Calculated properties

| Formula | Space group | System | Functional | Remark | Result |
|---|---|---|---|---|---|
| Ti | - | slab cut parallel to the (111) plane, approximately 14 Å thick, with Ta on the outermost Ti sites | GGA-PBE | - | nearest-neighbor distance averaged over all atoms 2.888 Å; distance between the outermost atomic planes 11.88 Å; distance from a substituent to the closest unsubstituted atom of the slab 2.915 Å |
| GeBi2Sb2Te7 | P3m1 | Ti substituting for Sb (site 2 of 2), 1 in 6 | DFT-LDA | doubtful: it includes the strain energy of another functional's geometry | substitutional energy -0.71 eV |